According to DFT (r2SCAN), fcc Ir Σ5 (001) twist grain boundary containing S (Ir-site substitution at the site of greatest compression, GB area per solute 0.74 nm²) (remark: this method missed its lab check) has an E<sub>seg</sub> relative to a substitutional site in bulk Ir (negative if bound) of -0.19 eV.